Computed values

tetragonal Sn$_{2}$Hg$_{2}$ZnS$_{5}$ (I-4m2) was studied in r²SCAN, where its harmonic average of the effective mass of holes over crystal directions equals 0.719 mₑ.

tetragonal copper zinc tin sulphide (Cu$_{2}$ZnSnS$_{4}$) (I-4) (-1.5% [001] uniaxial strain) was studied in GGA-PBEsol, where its energy relative to the unstrained structure equals 0.712 meV atom⁻¹ and its σ$_{uniaxial}$ (tensile > 0) equals -0.772 GPa.

Within rVV10, HfMoSe3Te (P3m1, #156) (in the unit cell of TiMoSe3Te) is found to have an electronic DOS in a window of about ±0.2 eV centered on the Fermi energy of 0.250 states/eV per atom.

Within GGA-PBEsol, TaV2C (P63/mmc) is found to have a V/N of 12 Å^3/atom.

Within LDA, trigonal Hg$_{5}$MnSe$_{2}$Te$_{4}$ (P3m1) (remark: not the ground state) is found to have a V/N of 31 Å^3/atom.

tetragonal Zr$_{8}$LiPdAg$_{2}$ (I4/mmm) was studied in HSE, where its theoretical energy gap equals 0.0 eV.

rhombohedral KNdSe$_{2}$ (R-3m) was studied in GGA-PBEsol (remark: doubtful), where its theoretical energy gap equals 0.2 eV.

Within HSE, wolframite-type nickel(II) molybdate (-3% biaxial strain parallel to (001)) (remark: not the ground state) is found to have a longest Mo–neighbour distance in the first coordination sphere of 2.110 angstrom and a strain perpendicular to the (001) plane of 2.374 %.